| Formula | Space group | System | Method | Remark | ΔE_f [eV] |
|---|---|---|---|---|---|
| monoclinic Zr2MoN3 | C2/m, monoclinic | neutral Mo vacancy defect (Vac_{Mo}), 36-atom supercell, elemental reference states | MACE-MPA-0 (machine-learned potential) | - | 0.25 |
| monoclinic KSnFBr2 | P21/m, monoclinic | neutral F self-interstitial (F_{i}), 30-atom supercell, elemental reference states | HSE06+D3(BJ) | doubtful: it includes the strain energy of another functional's geometry | -1.53 |
| trigonal Ta2W2Mo3P7 | P3m1, trigonal | neutral Mo on the P site (Mo_{P}) (site 4 of 7), 56-atom supercell, elemental reference states | PET-OMat-S (machine-learned potential) | - | 4.68 |
| triclinic Lu4Zr3O12 | P-1, triclinic | neutral Zr on the Lu site (Zr_{Lu}) (site 1 of 2), 38-atom supercell, elemental reference states | rMS-RPBEl | doubtful: it includes the strain energy of another functional's geometry | 1.80 |
| stannite MgCu2SnSe4 | - | neutral Mg on the Cu site (Mg_{Cu}), 32-atom supercell, elemental reference states | HSE | doubtful: it includes the strain energy of another functional's geometry | -0.73 |
| TlAsTe2 | R3m | neutral Te vacancy (site 2 of 2), 28-atom cell, from the pure elements | WC | doubtful: it includes the strain energy of another functional's geometry | 1.83 |
| tetragonal HfSnO4 | I-4m2, tetragonal | neutral Sn vacancy defect (Vac_{Sn}), 30-atom supercell, elemental reference states | BEEF-vdW | - | 11.05 |
| Ta4SnC2As | P-6m2 | neutral C vacancy, 32-atom cell, from the pure elements | optB88-vdW | doubtful: it includes the strain energy of another functional's geometry | 1.84 |
| rhombohedral ScMo2Fe9 | R-3m, rhombohedral | neutral Fe vacancy defect (Vac_{Fe}) (7-fold site), 36-atom supercell, elemental reference states | r²SCAN | doubtful: it includes the strain energy of another functional's geometry | 1.20 |
| trigonal Ge4Si5C3 | P3m1, trigonal | neutral Ge on the C site (Ge_{C}) (site 2 of 3), 36-atom supercell, elemental reference states | SCAN | doubtful: it includes the strain energy of another functional's geometry | -1.14 |
| tetragonal ordered Ga0.25Al0.75Sb | I-42m, tetragonal | neutral Al vacancy defect (Vac_{Al}) (site 2 of 2), 32-atom supercell, elemental reference states | r²SCAN | doubtful | 2.67 |
| Sc2HfIr9 | P4/mmm | neutral B interstitial, 24-atom cell, from the pure elements | PET-OMAD-S (machine-learned potential) | - | -1.63 |